DFT results

HSE06+D3(BJ) gives InSiTe3 in P-31m a computed widest band gap in the vicinity of the Fermi level of 0.949 eV and a computed energy gap between occupied and unoccupied states of 0.949 eV.

GGA-PBEsol predicts that a neutral In-site vacancy (site 2 of 2) in Sc₄In₂AlN₇ (scandium indium aluminum nitride) in Cm (42-atom cell, μi = μi(pure element)) (remark: doubtful) has an energy of formation of 4.71 eV.

r²SCAN predicts that the (100) surface plane of intermetallic Y₂InSn₂ in P4/mbm (film 7.7 angstroms in thickness) has an avg. NN distance rNN of 3.016 Å, a geometric slab thickness excluding atomic radii of 6.239 Å and a smallest interatomic separation of 2.895 Å.

r²SCAN gives RbWCl₆ (rubidium tungsten chloride) in R3̄m a formation enthalpy of -1.36 eV per atom.

BEEF-vdW predicts that Si-site Fe in Mg₂GeSiN₄ in Pmn2₁ (1 in every 4 substituted) has a net spin magnetisation per cell of 4 μB and a maximum atom-resolved spin moment of 3.016 μB.

HSE12 gives O-site B in Ba₄In₂O (barium indium oxide) in P2₁/m (1 in every 4 substituted) a mean density of states in a window of roughly ±0.4 eV centred on EF of 0.514 states/eV per atom.

r²SCAN gives a neutral N-site vacancy (next to 3 Ge and 1 Si) in ZrGe₄SiN₈ in R3m (simulation box of 28 atoms) (remark: doubtful: the moment doesn't fit the electron count, so bands are partly filled on this k-mesh) a net spin magnetisation per cell of 0.562 μB and a maximum atom-resolved spin moment of 0.072 μB.

vdW-DF3-opt1 predicts that the (110) surface plane of intermetallic Mg₂Ga₂Al₃ in C2/m (film 11.2 angstroms in thickness) (remark: doubtful: it includes the strain energy of another functional's geometry) has a surface energy per unit area of 1.00 J/m².

r²SCAN+rVV10 predicts that a neutral Pt-on-S antisite in HfPtS₂Se₂ in P3̄m1 (simulation box of 24 atoms) has a mean radial shift ⟨Δr⟩ of the defect's first neighbours (negative if inward) of -0.090 Å and a maximum host-atom displacement Δr_max of 0.137 Å.

GGA-PBEsol gives the (112̄0) surface plane of Ca₃STe₂ in P3̄m1 (film 4.3 angstroms in thickness) an electron affinity of 2.38 eV.

GGA-PBEsol predicts that Ga substituting for Al in TiCu6Al in Pmm2 (1 in 4) has a ΔE_sub of 0.46 eV.

SevenNet-0 (machine-learned potential) predicts that Cd3SbBr3 in Pm-3m has a Poisson's ratio from the Hill-averaged bulk and shear moduli of 0.334, a polycrystalline P-wave velocity of 3.405 km s⁻¹, a polycrystalline transverse sound velocity of 1.701 km s⁻¹ and a θD^el of 183.4 K.

MS0 predicts that N-site S (site 2 of 2) in zinc nitride in Ia3̄ (1 in every 16 substituted) (remark: doubtful: it includes the strain energy of another functional's geometry) has a ΔE_sub of -0.35 eV.

GGA-PBEsol predicts that the (100) surface plane of MgCdS₂ (magnesium cadmium sulfide) in P4̄m2 (film 14.2 angstroms in thickness) has an electron affinity of 4.06 eV.

HSE predicts that a neutral Au-on-Ta antisite in TaAu2Cu in P4/mmm (32-atom cell, from the pure elements) (remark: doubtful: it includes the strain energy of another functional's geometry) has an energy of formation of 0.79 eV.

GGA-PBEsol gives Cu-site Zn in intermetallic Ca₃Pt₃Cu in Cmcm (1 in every 6 substituted) a mean density of states in a window of roughly ±0.4 eV centred on EF of 0.404 states/eV per atom.

vdW-DF-cx predicts that O-site S (site 1 of 4) in Zn₂Si₃O₈ in C2/m (1 in every 24 substituted) (remark: doubtful: it includes the strain energy of another functional's geometry) has a ΔE_sub of 2.98 eV.

HSE gives Zn substituting for Ge (site 1 of 2) in Ti2Ge in P31m (1 in 9) a ΔE_sub of 2.39 eV.

HSE predicts that intermetallic Pt₂Mg₃ in C2/m has a mean density of states in a window of roughly ±0.4 eV centred on EF of 0.319 states/eV per atom.

TM predicts that intermetallic Ti₈TaWCo₆ in I4/mmm has a computed VBM–CBM gap of 0.00 eV.

GGA-PBEsol gives Al-site Ni (site 1 of 2) in Ga₃AlP₄ (gallium aluminum phosphide) in P3m1 (1 in every 6 substituted) (remark: doubtful: the moment doesn't fit the electron count, so bands are partly filled on this k-mesh) a net spin magnetisation per cell of 0.750 μB and a maximum atom-resolved spin moment of 0.328 μB.

GGA-PBEsol gives the (001) surface plane of dicalcium silicate in C2/c (film 8.9 angstroms in thickness) a surface energy per unit area of 0.72 J/m².

HSE gives a neutral Fe-site vacancy in intermetallic FeRh₂Al₃ in P4/mmm (simulation box of 24 atoms) a mean density of states in a window of roughly ±0.4 eV centred on EF of 0.162 states/eV per atom.

GGA-PBEsol gives a neutral Cd-site vacancy (site 4 of 6) in Cd₆STe₅ in P3m1 (simulation box of 36 atoms) (remark: doubtful) a net spin magnetisation per cell of 0.215 μB and a maximum atom-resolved spin moment of 0.032 μB.